DFT results

With r2SCAN meta-GGA, we obtain for La4Mg3Ga in P4/mmm, #123 a small-sphere absorption in water over the 400–700 nm range of 18 μm²/μm³ and a small-sphere absorption in water over the 700–1350 nm range of 4.8 μm²/μm³.
With r2SCAN meta-GGA, we obtain for Sc2MgGa9 in P4/mmm, #123 an average QTAIM atomic volume of Sc of 11.3 Å^3, an average QTAIM atomic volume of Mg of 5.9 Å^3 and an average QTAIM atomic volume of Ga of 19.7 Å^3.
With r2SCAN meta-GGA, we obtain for Na2InAcF8 in P2/m, #10 an In–F nearest-neighbor distance of 2.11 Å, a Na–F nearest-neighbor distance of 2.32 Å and an Ac–F nearest-neighbor distance of 2.43 Å.
Calculations on InVF6 in Fm-3m, #225 with r2SCAN+U yield a heat of formation of -2.98 eV per atom.
With r2SCAN+U, we obtain for usovite-type Ba2CaMnFe2F14 an energy separation to the next valence band of the same spin of 0.00 eV and an absolute energy difference between the majority- and minority-spin VBMs of 2.14 eV.
Calculations on Ni2FeTe3 in P2_1/m, #11 with r2SCAN+rVV10 yield a partial DOS of Ni 3d states at EF per eV and Ni atom of 0.61, a partial DOS of Fe 3d states at EF per eV and Fe atom of 0.60, a partial DOS of Te 5s states at EF per eV and Te atom of 0.011 and a partial DOS of Te 5p states at EF per eV and Te atom of 0.43.
Calculations on Ta2Cu3Ge in P63/mmc with r2SCAN meta-GGA yield a Bader partial charge averaged over Ta sites of 0.82 e, a Bader partial charge averaged over Cu sites of -0.37 e and a Bader partial charge averaged over Ge sites of -0.53 e.
With r2SCAN meta-GGA, we obtain for PbYbF6 in C2/m, #12 a b-axis electron effective mass of 5.5 mₑ, an effective mass mn* for electrons 6° away from the a axis of 6.8 mₑ and an electron effective mass at 6° from c* of 20 mₑ.
With r2SCAN+rVV10, we obtain for C7H5MnNO5 in P2_1/c, #14 a ⟨μ_spin(Mn)⟩ including induced moments of 5 μ_B.
Calculations on KAlMo2O8 in P-3m1, #164 with r2SCAN meta-GGA yield an average QTAIM atomic volume of K of 18.9 Å^3, an average QTAIM atomic volume of Al of 3.2 Å^3, an average QTAIM atomic volume of Mo of 11.3 Å^3 and an average QTAIM atomic volume of O of 17.3 Å^3.
Calculations on Y3ScRh4 in P4/mmm, #123 with r2SCAN meta-GGA yield a shear modulus of 40.0 GPa, an E-modulus of 108 GPa, a Poisson's coefficient ν of 0.35, a crystal density of 7.87 g/cm^3, a B of 123 GPa and a universal elastic anisotropy (AU) of 0.07.
Calculations on CaAgO2 in Cmmm with r2SCAN meta-GGA yield an ε2^inter(0.5 eV) of 27, an ε2^inter(0.75 eV) of 27, an ε2^inter(1 eV) of 15, an ε2^inter(1.25 eV) of 8.3, an ε2^inter(1.5 eV) of 8.7 and an ε2^inter(2 eV) of 3.6.